{"compound": "polar orthorhombic (Pca21) HfO2 with La on 12.5% of the cation sites, Ti on 6.25% of the cation sites and compensating vacancies on 3.12% of the O sites", "system": "stress-free, one quasi-random Hf26La4Ti2O62 cell, uniform polarization reversal with the polar and spacer layers swapping roles", "method": "PBEsol", "remark": "not checked against measurements; the polar phase is strongly distorted; probably an upper bound", "switching barrier Eb [meV per formula unit]": 25.5}
{"compound": "substoichiometric polar Pca2_1 HfO2 with uncompensated oxygen vacancies occupying 3.12% of the O sublattice", "system": "unclamped Hf32O62 supercell, homogeneous polarization inversion that interconverts the polar and nonpolar layers", "method": "r2SCAN+rVV10", "remark": "not checked against measurements; another path to the same state is lower", "switching barrier Eb [meV per formula unit]": 113.8}
{"compound": "amorphous In-Ga-Zn oxide (In:Ga:Zn = 1:1:2)", "system": "O atom (bonded to 2 In and 2 Zn; 3.13 Å from the defect) at an O vacancy holding one H (charge -1; as H on metal; the missing O was bonded to 3 In and 1 Zn; nearest metals Zn at 1.9 Å, In at 2.2 Å, In at 2.6 Å, In at 3.1 Å and Zn at 3.7 Å)", "method": "LAK on r2SCAN geometries", "remark": "such values missed their lab check; a learned potential made the glass; metals trap two of the electrons, and in HSE06 such forms are almost never as stable as charge +1; includes a lasting rearrangement of the glass", "electric quadrupole coupling constant C_Q of the O-17 nucleus [MHz]": -2.16}
{"compound": "HfO2", "space_group": "P42/nmc", "system": "Sn on Hf's site, with the pure elements as reservoirs", "method": "r2SCAN with HSE06 band edges", "remark": "not checked against measurements", "defect formation energy at mid-gap [eV]": 6.19, "defect charge state q (EF at midgap) [e]": 0.00}
{"compound": "electron-impact ion-pair formation from gas-phase SeOF2 giving SeF2⁺ and O⁻", "method": "ωB97M-V//ωB97X-D3(BJ)", "remark": "not checked against measurements", "reaction threshold energy from thermochemistry at 0 K [eV]": 12.76}
{"compound": "bare (0001) face of cobalt", "system": "reaction MoF6 → MoF5* + F*, 0.84 nm² periodic slab model", "method": "r2SCAN+rVV10", "Bader partial charge on the reacting Co atom in the transition-state structure [e]": 0.05, "Bader partial charge on the reacting Mo atom in the transition-state structure [e]": 2.40, "Bader partial charge on the reacting F atom in the transition-state structure [e]": -0.72}
{"compound": "gaseous diethyl sulfide (Et2S)", "system": "C atom (bonded to 2 H, C and S; one of 2 alike), isolated molecule", "method": "RPBE ΔSCF on r2SCAN+rVV10 geometries", "binding energy Eb of the carbon 1s level with respect to the vacuum level on a scale anchored to one measured peak [eV]": 291.01, "XPS chemical shift of C 1s vs. C bonded to 4 H in CH4(g) [eV]": 0.17}
{"compound": "bare Ru(0001)", "system": "Ti atom (in ClTi; bonded to Cl, and to 3 Ru of the surface) of the adsorbed product of the step TiCl2* → TiCl* + Cl* (earlier: TiCl4 dissociates at its bond to Cl, then the fragment gives Cl to the face), coverage 0.99 per nm²", "method": "r2SCAN ΔSCF on r2SCAN+rVV10 geometries", "remark": "its lab check passed, but had no case like this; its calibration, in a metal, may not carry over; the product may have lower forms; less sure for a transition metal in a compound", "Ti 2p3/2 XPS peak position on a Fermi-referenced binding-energy scale calibrated with one measured line [eV]": 454.17}
{"compound": "Br substituting for one Pd atom at a depth of 4.5 Å in Pd(111)", "method": "RPBE on rescaled rev-vdW-DF2 geometries", "remark": "the same calculation in rev-vdW-DF2 missed its lab check on pure metals", "Br-for-Pd substitutional energy with μ(Br) = E(HBr, gas) − ½E(H2, gas) and μ(Pd) = E(solid Pd) per atom [eV]": 1.97}
{"compound": "amorphous Si3N4, surface groups: 4.3 NH2/nm² + 4.3 NH/nm²", "system": "reaction Ru(chd)(CO)3 → RuC9H8O3(NH2)* (in which the surface's Si-N bond parts, with what it took from the surface in brackets; Ru(chd)(CO)3 = tricarbonyl(1,3-cyclohexadiene)ruthenium) at a full inhibitor layer of butanal (bound by butanal → C4H8O*; 0.9 per nm²), 1.16 nm² periodic slab model", "method": "r2SCAN+rVV10", "remark": "not checked against measurements; its edge-sharing tetrahedra may be unusually reactive; one patch of a glass that a learned potential made; the slab has a lower form", "transition-state energy relative to the separated reactants [eV]": 0.49, "Ea from the adsorbed state [eV]": 1.30, "ΔETS, inhibited minus uninhibited surface, each at its best site [eV]": -0.44, "reaction energy from the separated reactants to the adsorbed products [eV]": 0.08}
{"compound": "dissociation of surface-bound cyclo[CH(CH2CH3)CH2CH2CH2CH2] into cyclo[C(CH2CH3)CH2CH2CH2CH2]* and H* on RuAl(100) terminated by Al", "method": "r2SCAN+rVV10//rev-vdW-DF2", "remark": "not checked against measurements", "reaction energy with each species adsorbed separately [eV]": 0.50}
{"compound": "molybdenite (MoS2)", "space_group": "P63/mmc", "system": "S vacancy paired with C substituting for S (V_S–C_S), 2H structure, lattice parameters fixed at measured values, net charge 0", "method": "r²SCAN", "mean QTAIM charge q(Mo) of 3 atoms 1.9 Å from the centre of the defect [e]": 1.30, "mean QTAIM charge q(S) of 6 atoms 3.3 Å from the centre of the defect [e]": -0.66, "mean QTAIM charge q(S) of 6 atoms 3.7 Å from the centre of the defect [e]": -0.62}
{"compound": "amorphous SiO2 with 4.1×10¹⁴ OH/cm²", "system": "inhibitor layer of (dimethylamino)dimethyl(octyl)silane (bound by SiMe2(nOct)(NMe2) + H* → SiC10H23* + C2H7N), 1.45 nm² periodic slab model", "method": "HSE06-D3(BJ)//r2SCAN+rVV10", "remark": "r2SCAN+rVV10 missed its lab check on layers' densities and losses; one patch of a glass that a learned potential made; the slab has a lower form", "saturated surface coverage, with filling stopped when sites run out or the energy gain per further molecule is more than 0.6 eV below that of the first [molecules per nm²]": 2.8}
{"compound": "amorphous In-Ga-O with In:Ga = 3:1", "system": "O atom (bonded to 4 In; 3.12 Å from the defect) at interstitial H (charge +1; as a hydroxyl; nearest metals Ga at 2.3 Å, In at 2.6 Å, In at 2.8 Å, In at 3.0 Å and In at 3.0 Å)", "method": "HSE06 on r2SCAN geometries", "remark": "such values missed their lab check; a learned potential made the glass", "electric quadrupole coupling constant C_Q of the O-17 nucleus [MHz]": 3.51}
{"compound": "the reaction SiICH2CHCH2* → CH2CHCH2* + SiI* on Ni/Si-terminated NiSi(111)", "method": "harmonic transition-state theory on rev-vdW-DF2", "remark": "this method missed its lab check on barriers", "common logarithm of the rate constant of the back reaction in s⁻¹ per site, at 300 °C and unit coverages": -0.4}
{"compound": "gas-phase reaction HfCpCl3 + C6H5OH → Hf(OC6H5)Cl3 + CpH", "system": "second reactant: a molecular model of a phenolic hydroxyl; surface modeled: an oxidised carbon mask, or a resist", "method": "transition-state theory with Eckart tunneling on ωB97M-V//ωB97X-D3(BJ)", "remark": "not checked against measurements", "log10 of the fraction of collisions leading to reaction at 100 °C (high-pressure limit)": -17.1, "log10 of the fraction of collisions leading to reaction at 200 °C (high-pressure limit)": -15.0, "log10 of the fraction of collisions leading to reaction at 300 °C (high-pressure limit)": -13.6, "log10 of the fraction of collisions leading to reaction at 400 °C (high-pressure limit)": -12.5}
{"compound": "Li and Si co-doped wurtzite GaN (2.08% and 4.17% of cation sites, respectively)", "system": "stress-free, Ga45Si2LiN48 SQS supercell, one configuration, monodomain", "method": "HSE06", "remark": "not checked against measurements", "stiffness tensor element c11 [GPa]": 363, "stiffness tensor element c12 [GPa]": 131, "stiffness tensor element c13 [GPa]": 95, "stiffness tensor element c33 [GPa]": 394, "stiffness tensor element c44 [GPa]": 100}
{"compound": "S substituting for Al at the coincidence interface of Al-terminated θ-CuAl2(001) with O-terminated α-quartz SiO2(0001)", "system": "most energetically favourable site, 1 impurity atom per 1.08 nm², cell matching 3:5, misorientation 15°, strain on SiO2 3.5%/-0.4%", "method": "r²SCAN", "remark": "an idealized interface, with no sites tried inside the SiO2; the partner has distorted", "minimum S-Al distance from the solute [Å]": 2.19, "minimum S-Cu distance from the solute [Å]": 2.49, "minimum S-O distance from the solute [Å]": 3.01, "net Bader charge of the S solute [e]": -1.43, "atomic volume of the S solute (Voronoi) [Å³]": 19.8}
{"compound": "gas-phase reaction AlF(OH)2 → AlF(OH) + OH", "method": "ωB97M-V//PBE0-D3(BJ)", "remark": "not checked against measurements", "bond dissociation enthalpy (BDE) at 298 K [kJ mol⁻¹]": 538.9, "ΔG_rxn at 298 K and 1 bar [kJ mol⁻¹]": 492, "ΔG_rxn at 500 K and 1 bar [kJ mol⁻¹]": 461, "ΔG_rxn at 700 K and 1 bar [kJ mol⁻¹]": 430}
{"compound": "unsupported (101) slab of rutile SnO2 (space group P42/mnm) containing 6 cation layers", "system": "1 NH3(ads) per side per cell, cell area 27 Å²", "method": "r2SCAN+rVV10", "remark": "not checked against measurements", "mean interplanar spacing of cation planes 1 and 2 over both film surfaces, indexed from each surface inwards [Å]": 2.614, "mean interplanar spacing of cation planes 2 and 3 over both film surfaces, indexed from each surface inwards [Å]": 2.666, "mean interplanar spacing of cation planes 3 and 4 over both film surfaces, indexed from each surface inwards [Å]": 2.648}
{"compound": "Heusler LuCu2In", "system": "single-crystalline, specularity parameter p = 0, average over crystal orientations", "method": "r2SCAN + a Boltzmann size-effect model", "remark": "not checked against measurements; its bulk resistivity comes from a calculation that missed its lab check", "resistivity of a 5 nm wide square wire at 295 K [μΩ-cm]": 42.0, "resistivity of a 10 nm wide square wire at 295 K [μΩ-cm]": 27.8, "resistivity of a 20 nm wide square wire at 295 K [μΩ-cm]": 20.6, "resistivity of a 50 nm wide square wire at 295 K [μΩ-cm]": 16.4}
{"compound": "the transition state of the gas-phase ligand exchange MoOF4 + SiH(CH3)3 → MoH(O)F3 + SiF(CH3)3", "system": "singlet path", "method": "ωB97X-D3(BJ)", "d(Si–F) of the forming bond [Å]": 2.04, "MBO(Si···F) for the bond being formed": 0.37}
{"compound": "amorphous oxide with a metal composition of In:Ga:Zn = 5:1:6", "system": "O atom (bonded to 1 Ga and 2 Zn; to 2 In, 1 Ga and 1 Zn without the defect; 2.79 Å from the defect) at an O vacancy (charge +2; the missing O was bonded to 1 In, 1 Ga and 1 Zn; nearest metals Zn at 2.4 Å, Ga at 2.7 Å, In at 2.8 Å, Zn at 3.2 Å and Zn at 3.3 Å)", "method": "r²SCAN", "remark": "such values missed their lab check; a learned potential made the glass", "electric quadrupole coupling constant C_Q of the O-17 nucleus [MHz]": 4.07, "asymmetry parameter of the nuclear quadrupole interaction": 0.70}
{"compound": "the gas-phase reaction Si(OH)(OtBu)3 → Si(OH)2(OtBu)2 + Me2C=CH2", "method": "ωB97M-V//PBE0-D3(BJ)", "remark": "not checked against measurements", "heat of reaction at 298 K (ΔH, negative if exothermic) [kJ mol⁻¹]": 66.9, "ΔG_rxn at 298 K and 1 bar [kJ mol⁻¹]": 10, "ΔG_rxn at 500 K and 1 bar [kJ mol⁻¹]": -30, "ΔG_rxn at 700 K and 1 bar [kJ mol⁻¹]": -71}
{"compound": "RhCl(CO)2* dissociation into RhCl(CO)* and CO* on Si-precovered Rh(111) (9.9 Si/nm²)", "system": "periodic surface cell of 1.01 square nanometres", "method": "harmonic transition-state theory on rev-vdW-DF2", "remark": "this method missed its lab check on clean surfaces' barriers; a pose with a barely broken bond is lower; an adsorbed state may be short-lived; it may split as it lands; may be too fast, as any rise to the separated fragments isn't counted", "200 °C forward rate constant, log10(k/s⁻¹)": 10.9, "300 °C forward rate constant, log10(k/s⁻¹)": 11.5, "400 °C forward rate constant, log10(k/s⁻¹)": 11.9}
{"compound": "net reaction Ta(CH3O)5(g) + 5AlI3(g) = Ta(s) + 5Al(CH3O)I2(g) + (5/2)I2(g)", "method": "ωB97M(2) with measured sublimation enthalpies", "remark": "the same calculation in ωB97M-V missed its lab check", "heat of reaction at 298 K (ΔH) [eV]": 4.93}
{"compound": "aqueous-phase hydrolysis of the Si-Ge linkage by water in the SiH(OH)2-GeH3 cluster representing SiGe", "system": "in neat water with 3 additional explicit waters, associative route", "method": "LC-ωPBE-D3(BJ)/SMD//B3LYP-D4", "remark": "this method missed its lab check", "G(reactant complex) − G(separated reactants) at 25 °C [kJ mol⁻¹]": 9.5, "Gibbs energy change from the separated reactants to the first intermediate (adduct) at 25 °C [kJ mol⁻¹]": 54.6, "relative free energy of TS2 at 25 °C (Si-Ge cleavage, separated reactants taken as zero) [kJ mol⁻¹]": 92.8, "second-intermediate free energy referenced to the free reactants (bond broken, entering group bonded to the centre, 25 °C) [kJ mol⁻¹]": 80.7, "G_rel of intermediate 3 (bond cleaved, new substituent on the central atom, 25 °C, zero at isolated reactants) [kJ mol⁻¹]": 69.7, "free energy of the product complex with respect to the isolated reactants at 25 °C [kJ mol⁻¹]": -78.7}
{"compound": "bare (110) face of tungsten", "system": "reaction HfCl4 → HfCl4* (between the inhibitors) at a full inhibitor layer of butyl(dimethylamino)dimethylsilane (bound by SiMe2(nBu)(NMe2) → SiC8H20N* + ½ H2; 2.0 per nm²), less one molecule per cell,, 1.48 nm² periodic slab model", "method": "rev-vdW-DF2//r2SCAN+rVV10", "remark": "not checked against measurements; the top may be a constrained point on the way into the layer", "transition-state energy relative to the separated reactants [eV]": -0.38, "Ea from the adsorbed state [eV]": 0.13}
{"compound": "WSi2", "space_group": "I4/mmm", "system": "free-standing 0.68 nm thick (110) film, 3 atomic layers, with 5.6 Cl atoms/nm² adsorbed in an ordered layer on the top face, 300 K, current along [1-10]", "method": "r²SCAN", "remark": "not checked against measurements; magnetic here, unlike the bulk, perhaps spuriously", "Sharvin conductance per width GSh/W at a Fermi-level offset of -0.2 eV [G₀/nm]": 3.85, "Sharvin conductance per width GSh/W at a Fermi-level offset of -0.1 eV [G₀/nm]": 4.19, "Sharvin conductance per width GSh/W at a Fermi-level offset of +0.1 eV [G₀/nm]": 5.15, "Sharvin conductance per width GSh/W at a Fermi-level offset of +0.2 eV [G₀/nm]": 4.44}
{"compound": "CH3 on N-terminated ε-TaN(10-11)", "method": "RPBE//rev-vdW-DF2", "remark": "the same calculation in rev-vdW-DF2 missed its lab check on binding energies", "adsorption free energy in the harmonic approximation at 200 °C and 10 Pa [eV]": -1.13, "adsorption free energy in the harmonic approximation at 300 °C and 10 Pa [eV]": -0.90, "adsorption free energy in the harmonic approximation at 400 °C and 10 Pa [eV]": -0.67}
{"compound": "InGaZnO4 (amorphous, quench rate = 270 K/ps)", "system": "O atom (of a hydroxyl; neighbours Zn at 1.86 Å (which has 3 O), Zn at 1.96 Å (5 O); H at 0.983 Å; 0.98 Å from the defect) at interstitial H (charge +1; as a hydroxyl; nearest metals Zn at 2.3 Å, Zn at 2.4 Å, Ga at 2.5 Å, Ga at 2.8 Å and In at 3.2 Å), smeared by 1 eV, energy axis anchored to the peak position measured for ZnO", "method": "LAK with a full core hole on r2SCAN geometries", "remark": "not checked against measurements; a learned potential made the glass", "maximum cross-section σ_max of the 1st of 2 O K-edge absorption peaks [Mb]": 1.32, "maximum cross-section σ_max of O K-edge absorption peak 2 of 2 [Mb]": 0.88}
{"compound": "the gas-phase dissociative ionization e⁻ + InH(OH2) → InH⁺ + H2O + 2 e⁻", "method": "CCSD(T)//ωB97X-D3(BJ)", "remark": "not checked against measurements", "reaction threshold energy from thermochemistry at 0 K [eV]": 8.28}